{"formula": "orthorhombic Sr3Sn2O7", "sg": "Cmcm, orthorhombic", "case": "Au substitutional on Sn, 1 in 4", "xc": "DD-PBE0", "remark": "doubtful", "net spin moment of the cell [μB]": 0.500, "largest spin moment on one atom [μB]": 0.240}
{"formula": "gamma-TiCu", "sg": "P4/nmm", "case": "Mn substituting for Ti, 1 in 16", "xc": "DFT (PBEsol)", "density of states within about 0.4 eV of the Fermi level [states/eV per atom]": 0.642, "spin polarisation near the Fermi level [%]": 5.19, "net spin moment of the cell [μB]": 1.879, "largest spin moment on one atom [μB]": 2.459}